| Compound | Symmetry | Functional | Remark | Formation energy [eV per atom] |
|---|---|---|---|---|
| Ta2Nb3VN6 | P-6m2, No. 187 | LDA | doubtful: it includes the strain energy of another functional's geometry | -1.5 |
| Cd2SnS3 | Immm, No. 71 | HSE | - | -0.5 |
| Ba4Zn2Sb3P | Cm, No. 8 | r²SCAN | - | -1.1 |
| ScGa2AlN4 | P-4m2 | rSCAN | doubtful: it includes the strain energy of another functional's geometry | -1.1 |
| Hg3In3As2PSe3 | Cm, No. 8 | GGA-PBEsol | - | -0.2 |
| ordered W0.75Mo0.25C | Amm2, No. 38 | BEEF-vdW | - | -0.2 |
| WIr3O8 | R-3, No. 148 | r²SCAN | - | -1.2 |
| Zr2AuGa | I4/mmm, No. 139 | GGA-PBEsol | - | -0.6 |
| Na4AuBr3 | Cmmm | rSCAN | doubtful: it includes the strain energy of another functional's geometry | -1.4 |
| CuGePO | R3m | HSE | - | -0.5 |
| TiNb2N3 | P6_3mc, No. 186 | PET-OMAD-S (machine-learned potential) | - | -1.1 |
| Ag2AlGaS3Te | P1 | MACE-MPA-0 (machine-learned potential) | - | -0.5 |